Relaxed structures from a DFT study of atomic H adsorbed on Mo(321) precovered with 7.2 CH3 per nm²

They can include metastable forms and reference structures, such as a clean host or a free molecule. Learned potentials proposed many of the starting structures, and made any amorphous part.

A slab (C8H25Mo66), relaxed in rev-vdW-DF2 with the first 30 atoms held:
99
Lattice="9.9571 0 0 -1.9914 11.1768 0 0 0 25" pbc="T T F"
Mo 0 0 6
Mo 7.966 1.863 6
Mo 5.974 3.726 6
Mo 3.983 5.588 6
Mo 1.991 7.451 6
Mo 0 9.314 6
Mo 2.987 0.532 6.841
Mo 0.996 2.395 6.841
Mo 8.961 4.258 6.841
Mo 6.97 6.121 6.841
Mo 4.978 7.983 6.841
Mo 2.987 9.846 6.841
Mo 5.974 1.065 7.683
Mo 3.983 2.927 7.683
Mo 1.991 4.79 7.683
Mo 0 6.653 7.683
Mo 7.966 8.516 7.683
Mo 5.974 10.379 7.683
Mo 8.961 1.597 8.525
Mo 6.97 3.46 8.525
Mo 4.978 5.322 8.525
Mo 2.987 7.185 8.525
Mo 0.996 9.048 8.525
Mo -0.996 10.911 8.525
Mo 3.983 0.266 9.366
Mo 1.991 2.129 9.366
Mo 0 3.992 9.366
Mo 7.966 5.854 9.366
Mo 5.974 7.717 9.366
Mo 3.983 9.58 9.366
Mo 6.979 0.809 10.237
Mo 5.005 2.662 10.222
Mo 2.999 4.532 10.226
Mo 1.021 6.391 10.21
Mo -0.989 8.262 10.225
Mo 6.989 10.111 10.222
Mo 0.04 1.305 11.064
Mo 7.999 3.178 11.067
Mo 6.015 5.024 11.06
Mo 4.019 6.904 11.061
Mo 2.031 8.769 11.057
Mo 0.026 10.636 11.06
Mo 4.983 0.013 11.877
Mo 3.001 1.867 11.893
Mo 1.006 3.738 11.863
Mo -0.987 5.588 11.884
Mo 6.968 7.465 11.87
Mo 4.981 9.321 11.893
Mo 7.955 0.457 12.731
Mo 3.987 4.207 12.723
Mo -0.014 7.924 12.705
Mo 5.955 2.334 12.845
Mo 1.951 6.074 12.804
Mo 7.934 9.793 12.835
Mo 4.957 6.639 13.444
Mo 1.009 1.165 13.487
Mo 8.952 2.913 13.454
Mo 6.992 4.884 13.488
Mo 2.961 8.589 13.47
Mo 0.958 10.358 13.45
Mo 3.919 1.607 14.348
Mo -0.012 5.353 14.338
H 3.111 6.806 14.266
Mo 1.917 3.445 14.359
Mo 7.881 7.131 14.358
Mo 5.887 9.015 14.358
Mo 3.864 10.844 14.372
C 7.155 3.157 14.963
C -0.835 10.613 14.961
H 6.359 2.382 15.1
H -1.645 9.847 15.079
H 8.067 2.688 15.433
H 0.065 10.131 15.438
H 0.868 0.284 15.634
H 6.866 4.007 15.634
H 3.373 4.303 15.921
H 7.296 0.482 16.012
C 3.553 3.205 15.999
H 4.658 3.156 16.042
C -0.41 6.918 15.99
H 0.703 6.871 15.97
H -0.596 8.012 15.968
C 5.489 10.562 16.039
H 6.594 10.513 16.1
C 4.603 0.346 16.209
C 0.668 4.098 16.204
C 6.603 7.74 16.197
H 3.519 0.522 16.387
H 0.809 3.014 16.413
H -0.415 4.25 16.396
H 6.773 6.657 16.392
H 5.506 7.843 16.357
H 2.725 10.436 16.42
H 5.155 0.911 16.977
H 3.158 2.858 16.967
H 1.223 4.674 16.961
H -0.763 6.533 16.96
H 7.114 8.317 16.984
H 5.079 10.174 16.985

A slab (C8H25Mo66), relaxed in rev-vdW-DF2 with the first 30 atoms held:
99
Lattice="9.9571 0 0 -1.9914 11.1768 0 0 0 25" pbc="T T F"
Mo 0 0 6
Mo 7.966 1.863 6
Mo 5.974 3.726 6
Mo 3.983 5.588 6
Mo 1.991 7.451 6
Mo 0 9.314 6
Mo 2.987 0.532 6.841
Mo 0.996 2.395 6.841
Mo 8.961 4.258 6.841
Mo 6.97 6.121 6.841
Mo 4.978 7.983 6.841
Mo 2.987 9.846 6.841
Mo 5.974 1.065 7.683
Mo 3.983 2.927 7.683
Mo 1.991 4.79 7.683
Mo 0 6.653 7.683
Mo 7.966 8.516 7.683
Mo 5.974 10.379 7.683
Mo 8.961 1.597 8.525
Mo 6.97 3.46 8.525
Mo 4.978 5.322 8.525
Mo 2.987 7.185 8.525
Mo 0.996 9.048 8.525
Mo -0.996 10.911 8.525
Mo 3.983 0.266 9.366
Mo 1.991 2.129 9.366
Mo 0 3.992 9.366
Mo 7.966 5.854 9.366
Mo 5.974 7.717 9.366
Mo 3.983 9.58 9.366
Mo 6.975 0.812 10.229
Mo 5.002 2.664 10.214
Mo 2.996 4.536 10.231
Mo 1.02 6.389 10.218
Mo -0.988 8.261 10.229
Mo 6.995 10.115 10.214
Mo 0.038 1.307 11.059
Mo 7.997 3.18 11.064
Mo 6.015 5.031 11.063
Mo 4.014 6.906 11.063
Mo 2.029 8.759 11.062
Mo 0.031 10.634 11.065
Mo 4.983 0.021 11.867
Mo 2.997 1.864 11.889
Mo 1.005 3.744 11.867
Mo -0.983 5.588 11.892
Mo 6.983 7.466 11.863
Mo 4.994 9.313 11.874
Mo 7.96 0.46 12.719
Mo 3.978 4.192 12.721
Mo -0.005 7.917 12.72
Mo 5.948 2.349 12.841
Mo 1.968 6.069 12.842
Mo 7.948 9.797 12.83
Mo 1.003 1.165 13.482
Mo 8.934 2.908 13.451
Mo 6.981 4.89 13.492
Mo 4.956 6.633 13.453
Mo 2.995 8.622 13.485
Mo 0.956 10.362 13.465
Mo -0.058 5.321 14.349
Mo 5.925 9.033 14.314
Mo 3.891 10.861 14.331
Mo 3.925 1.593 14.354
Mo 1.9 3.413 14.359
Mo 7.884 7.143 14.364
C 7.136 3.138 14.948
C 3.158 6.894 14.959
C -0.863 10.63 14.972
H 6.344 2.356 15.077
H 2.364 6.119 15.103
H -1.679 9.879 15.12
H 8.037 2.659 15.428
H 4.074 6.436 15.433
H 0.044 10.158 15.451
H 5.289 10.338 15.52
H 0.85 0.317 15.628
H 6.839 3.985 15.621
H 2.868 7.751 15.621
C 3.539 3.159 16.021
H 3.308 4.247 15.975
C -0.439 6.881 16.025
H -0.62 7.978 15.983
H 4.644 3.16 16.078
H 0.665 6.831 16.085
C 4.791 0.401 16.209
C 0.64 4.055 16.206
C 6.664 7.912 16.206
H 0.777 2.97 16.415
H -0.445 4.209 16.386
H 5.58 8.106 16.39
H 2.985 10.501 16.44
H 3.723 0.539 16.483
H 6.789 6.848 16.5
H 5.394 1.001 16.91
H 7.222 8.541 16.919
H 3.147 2.78 16.979
H 1.184 4.626 16.976
H -0.847 6.508 16.978

A slab (C8H25Mo66), relaxed in rev-vdW-DF2 with the first 30 atoms held:
99
Lattice="9.9571 0 0 -1.9914 11.1768 0 0 0 25" pbc="T T F"
Mo 0 0 6
Mo 7.966 1.863 6
Mo 5.974 3.726 6
Mo 3.983 5.588 6
Mo 1.991 7.451 6
Mo 0 9.314 6
Mo 2.987 0.532 6.841
Mo 0.996 2.395 6.841
Mo 8.961 4.258 6.841
Mo 6.97 6.121 6.841
Mo 4.978 7.983 6.841
Mo 2.987 9.846 6.841
Mo 5.974 1.065 7.683
Mo 3.983 2.927 7.683
Mo 1.991 4.79 7.683
Mo 0 6.653 7.683
Mo 7.966 8.516 7.683
Mo 5.974 10.379 7.683
Mo 8.961 1.597 8.525
Mo 6.97 3.46 8.525
Mo 4.978 5.322 8.525
Mo 2.987 7.185 8.525
Mo 0.996 9.048 8.525
Mo -0.996 10.911 8.525
Mo 3.983 0.266 9.366
Mo 1.991 2.129 9.366
Mo 0 3.992 9.366
Mo 7.966 5.854 9.366
Mo 5.974 7.717 9.366
Mo 3.983 9.58 9.366
Mo 6.986 0.799 10.221
Mo 4.99 2.674 10.238
Mo 3.013 4.526 10.227
Mo 1.013 6.392 10.223
Mo -0.972 8.254 10.207
Mo 6.974 10.125 10.222
Mo 0.035 10.63 11.048
Mo 0.024 1.323 11.058
Mo 8.005 3.169 11.065
Mo 6.009 5.041 11.069
Mo 4.029 6.888 11.067
Mo 2.026 8.771 11.06
Mo 4.979 0.012 11.881
Mo 2.989 1.867 11.878
Mo 1.01 3.733 11.898
Mo -0.979 5.607 11.863
Mo 6.98 7.455 11.881
Mo 4.97 9.325 11.877
Mo 5.965 2.315 12.736
Mo 1.981 6.087 12.74
Mo 7.96 9.779 12.708
Mo 7.938 0.476 12.829
Mo 3.962 4.172 12.844
Mo -0.032 7.938 12.777
Mo 0.953 1.049 13.446
Mo 2.962 8.558 13.443
Mo 0.962 10.425 13.445
Mo 8.974 3.023 13.487
Mo 6.961 4.774 13.451
Mo 5.032 6.726 13.519
H 3.137 6.803 14.216
Mo 7.964 7.223 14.337
Mo 3.851 1.519 14.368
Mo 1.928 3.463 14.354
Mo -0.08 5.31 14.366
Mo 5.909 8.997 14.358
Mo 3.889 10.864 14.359
C 9.11 1.288 14.948
C 5.19 4.992 14.984
H 8.302 0.517 15.065
H 4.379 4.226 15.094
H 0.051 0.811 15.434
H 6.097 4.484 15.425
H 8.812 2.136 15.618
H 4.928 5.813 15.696
C 5.463 1.227 16.044
H 5.282 2.324 16.022
C 1.543 5.037 16.019
H 1.36 6.135 15.962
H -1.284 8.703 15.967
C 7.56 8.782 15.996
H 7.41 9.881 15.988
H 6.569 1.173 16.101
H 2.649 4.988 16.063
C 2.591 2.182 16.208
C 8.621 5.956 16.207
C 4.623 9.588 16.191
H 3.521 9.7 16.331
H 2.71 1.095 16.411
H 1.507 2.351 16.386
H 8.761 4.87 16.407
H 7.537 6.105 16.39
H 4.777 8.505 16.393
H 5.055 0.836 16.989
H 3.14 2.743 16.982
H 1.147 4.67 16.98
H -0.785 6.525 16.972
H 7.203 8.393 16.963
H 5.124 10.163 16.985

A slab (C8H25Mo66), relaxed in rev-vdW-DF2 with the first 30 atoms held:
99
Lattice="9.9571 0 0 -1.9914 11.1768 0 0 0 25" pbc="T T F"
Mo 0 0 6
Mo 7.966 1.863 6
Mo 5.974 3.726 6
Mo 3.983 5.588 6
Mo 1.991 7.451 6
Mo 0 9.314 6
Mo 2.987 0.532 6.841
Mo 0.996 2.395 6.841
Mo 8.961 4.258 6.841
Mo 6.97 6.121 6.841
Mo 4.978 7.983 6.841
Mo 2.987 9.846 6.841
Mo 5.974 1.065 7.683
Mo 3.983 2.927 7.683
Mo 1.991 4.79 7.683
Mo 0 6.653 7.683
Mo 7.966 8.516 7.683
Mo 5.974 10.379 7.683
Mo 8.961 1.597 8.525
Mo 6.97 3.46 8.525
Mo 4.978 5.322 8.525
Mo 2.987 7.185 8.525
Mo 0.996 9.048 8.525
Mo -0.996 10.911 8.525
Mo 3.983 0.266 9.366
Mo 1.991 2.129 9.366
Mo 0 3.992 9.366
Mo 7.966 5.854 9.366
Mo 5.974 7.717 9.366
Mo 3.983 9.58 9.366
Mo 6.981 0.803 10.238
Mo 5.005 2.662 10.22
Mo 3.002 4.53 10.226
Mo 1.019 6.39 10.213
Mo -0.986 8.261 10.223
Mo 6.99 10.111 10.22
Mo 4.008 6.896 11.038
Mo 0.044 1.306 11.061
Mo 8.003 3.178 11.062
Mo 6.008 5.029 11.065
Mo 2.033 8.771 11.061
Mo 0.028 10.636 11.062
Mo 6.965 7.454 11.85
Mo 4.986 0.018 11.872
Mo 3.006 1.865 11.892
Mo 1.013 3.741 11.871
Mo -0.982 5.588 11.884
Mo 4.989 9.299 11.909
Mo 7.966 0.463 12.73
Mo 4 4.211 12.73
Mo -0.007 7.922 12.711
Mo 5.96 2.33 12.837
Mo 1.959 6.082 12.802
Mo 7.947 9.788 12.832
Mo 1.019 1.168 13.492
Mo 8.965 2.907 13.452
Mo 7.022 4.827 13.47
Mo 4.999 6.635 13.525
Mo 2.949 8.602 13.461
Mo 0.962 10.369 13.46
H 3.128 6.808 14.24
Mo -0.015 5.361 14.348
Mo 7.892 7.097 14.322
Mo 5.886 8.988 14.301
Mo 3.928 1.604 14.35
Mo 1.929 3.448 14.357
Mo 3.887 10.838 14.379
C -0.848 10.607 14.946
C 7.176 3.144 14.987
H -1.671 9.84 15.038
H 6.393 2.358 15.126
H 8.105 2.663 15.417
H 0.034 10.114 15.443
H 0.835 0.27 15.621
H 6.912 3.973 15.689
H 5.11 6.327 15.693
C 5.846 7.182 15.778
H 3.374 4.3 15.919
C 3.574 3.204 16.001
H 4.68 3.172 16.044
C -0.529 6.893 16.04
H -0.817 7.973 16.042
H 7.532 0.364 16.14
H 0.58 6.943 16.08
H 6.486 10.077 16.146
C 5.428 10.441 16.072
C 4.625 0.342 16.209
C 0.683 4.123 16.206
H 6.738 6.697 16.251
H 3.547 0.578 16.366
H 0.878 3.043 16.404
H -0.401 4.22 16.418
H 2.684 10.434 16.439
H 5.418 7.825 16.567
H 5.19 0.895 16.977
H 3.183 2.857 16.97
H 1.229 4.714 16.959
H -0.894 6.451 16.982
H 4.917 10.081 16.979

A slab (C8H25Mo66), relaxed in rev-vdW-DF2 with the first 30 atoms held:
99
Lattice="9.9571 0 0 -1.9914 11.1768 0 0 0 25" pbc="T T F"
Mo 0 0 6
Mo 7.966 1.863 6
Mo 5.974 3.726 6
Mo 3.983 5.588 6
Mo 1.991 7.451 6
Mo 0 9.314 6
Mo 2.987 0.532 6.841
Mo 0.996 2.395 6.841
Mo 8.961 4.258 6.841
Mo 6.97 6.121 6.841
Mo 4.978 7.983 6.841
Mo 2.987 9.846 6.841
Mo 5.974 1.065 7.683
Mo 3.983 2.927 7.683
Mo 1.991 4.79 7.683
Mo 0 6.653 7.683
Mo 7.966 8.516 7.683
Mo 5.974 10.379 7.683
Mo 8.961 1.597 8.525
Mo 6.97 3.46 8.525
Mo 4.978 5.322 8.525
Mo 2.987 7.185 8.525
Mo 0.996 9.048 8.525
Mo -0.996 10.911 8.525
Mo 3.983 0.266 9.366
Mo 1.991 2.129 9.366
Mo 0 3.992 9.366
Mo 7.966 5.854 9.366
Mo 5.974 7.717 9.366
Mo 3.983 9.58 9.366
Mo 6.991 0.8 10.22
Mo 4.991 2.67 10.24
Mo 3.016 4.521 10.221
Mo 1.012 6.395 10.22
Mo -0.978 8.257 10.206
Mo 6.973 10.128 10.221
Mo 0.03 10.635 11.042
Mo 0.026 1.321 11.062
Mo 8.008 3.172 11.064
Mo 6.007 5.041 11.069
Mo 4.024 6.895 11.062
Mo 2.02 8.776 11.061
Mo 4.985 0.005 11.891
Mo 2.991 1.868 11.883
Mo 1.018 3.734 11.89
Mo -0.985 5.605 11.862
Mo 6.975 7.447 11.877
Mo 4.965 9.331 11.87
Mo 5.976 2.325 12.742
Mo 1.995 6.104 12.723
Mo 7.959 9.782 12.708
Mo 7.95 0.511 12.842
Mo 3.967 4.207 12.837
Mo -0.039 7.937 12.753
Mo 0.981 1.046 13.451
Mo 8.983 3.034 13.484
Mo 6.971 4.787 13.455
Mo 5.021 6.763 13.499
Mo 2.962 8.505 13.478
Mo 0.982 10.437 13.499
Mo 1.93 3.489 14.349
Mo 7.984 7.222 14.338
Mo 5.967 9.009 14.313
Mo 3.833 10.865 14.347
Mo 3.873 1.594 14.373
Mo -0.061 5.326 14.352
C 9.114 1.294 14.927
H 8.292 0.532 15.04
C 5.185 5.04 14.977
H 4.388 4.272 15.13
H 0.047 0.802 15.414
H 6.099 4.573 15.444
C 2.032 9.35 15.406
H 8.82 2.137 15.606
H 4.909 5.905 15.637
H 0.961 9.64 15.599
H 4.952 9.963 15.591
H 2.093 8.286 15.724
H 1.365 6.165 15.935
C 5.454 1.25 16.047
H 5.44 2.361 16.023
C 1.579 5.073 16.004
C 7.443 8.747 16.043
H 6.54 1.028 16.131
H 2.685 5.055 16.053
H -1.415 8.576 16.118
H 2.643 9.922 16.139
H 7.369 9.853 16.078
C 2.617 2.216 16.211
C 8.646 5.953 16.21
H 2.672 1.131 16.443
H 1.535 2.444 16.351
H 8.803 4.865 16.39
H 7.565 6.085 16.414
H 4.979 0.919 16.983
H 3.166 2.769 16.989
H 1.185 4.71 16.966
H -0.755 6.513 16.978
H 6.97 8.341 16.952

A slab (C8H24Mo66), relaxed in rev-vdW-DF2 with the first 30 atoms held:
98
Lattice="9.9571 0 0 -1.9914 11.1768 0 0 0 25" pbc="T T F"
Mo 0 0 6
Mo 7.966 1.863 6
Mo 5.974 3.726 6
Mo 3.983 5.588 6
Mo 1.991 7.451 6
Mo 0 9.314 6
Mo 2.987 0.532 6.841
Mo 0.996 2.395 6.841
Mo 8.961 4.258 6.841
Mo 6.97 6.121 6.841
Mo 4.978 7.983 6.841
Mo 2.987 9.846 6.841
Mo 5.974 1.065 7.683
Mo 3.983 2.927 7.683
Mo 1.991 4.79 7.683
Mo 0 6.653 7.683
Mo 7.966 8.516 7.683
Mo 5.974 10.379 7.683
Mo 8.961 1.597 8.525
Mo 6.97 3.46 8.525
Mo 4.978 5.322 8.525
Mo 2.987 7.185 8.525
Mo 0.996 9.048 8.525
Mo -0.996 10.911 8.525
Mo 3.983 0.266 9.366
Mo 1.991 2.129 9.366
Mo 0 3.992 9.366
Mo 7.966 5.854 9.366
Mo 5.974 7.717 9.366
Mo 3.983 9.58 9.366
Mo 6.982 0.809 10.239
Mo 5.007 2.662 10.223
Mo 3.002 4.53 10.224
Mo 1.019 6.395 10.206
Mo -0.992 8.263 10.222
Mo 6.989 10.113 10.224
Mo 0.041 1.307 11.066
Mo 8.002 3.178 11.069
Mo 6.017 5.025 11.061
Mo 4.016 6.903 11.058
Mo 2.029 8.768 11.052
Mo 0.027 10.638 11.06
Mo 4.985 0.012 11.881
Mo 3.003 1.876 11.896
Mo 1.008 3.746 11.863
Mo -0.988 5.591 11.886
Mo 6.963 7.465 11.873
Mo 4.982 9.322 11.887
Mo 7.955 0.458 12.738
Mo 3.99 4.233 12.73
Mo -0.005 7.92 12.707
Mo 5.954 2.341 12.847
Mo 1.965 6.073 12.782
Mo 7.939 9.794 12.836
Mo 4.953 6.662 13.43
Mo 2.957 8.568 13.445
Mo 0.961 10.363 13.446
Mo 1.012 1.164 13.484
Mo 8.958 2.918 13.451
Mo 7.005 4.89 13.489
Mo 3.924 1.613 14.347
Mo 0.008 5.366 14.339
Mo 1.928 3.463 14.358
Mo 7.894 7.134 14.362
Mo 5.88 9 14.356
Mo 3.861 10.841 14.365
C 7.161 3.162 14.96
C -0.837 10.608 14.95
H 6.37 2.382 15.102
H -1.646 9.837 15.066
H 8.076 2.7 15.433
H 0.062 10.128 15.432
H 0.86 0.278 15.623
H 6.868 4.014 15.627
H 3.379 4.301 15.933
H 7.296 0.466 16.002
C 3.557 3.202 16.003
H 4.662 3.151 16.049
H 0.688 6.836 15.984
C -0.425 6.913 16.007
H -0.578 8.012 16.009
C 5.483 10.545 16.035
H 6.588 10.491 16.096
C 4.602 0.344 16.203
C 0.672 4.104 16.208
C 6.594 7.715 16.191
H 5.493 7.841 16.324
H 3.519 0.52 16.383
H 0.829 3.018 16.4
H -0.41 4.239 16.411
H 6.736 6.633 16.399
H 2.723 10.433 16.411
H 5.156 0.905 16.973
H 3.159 2.847 16.966
H 1.23 4.675 16.966
H -0.786 6.515 16.968
H 7.095 8.291 16.986
H 5.072 10.163 16.982
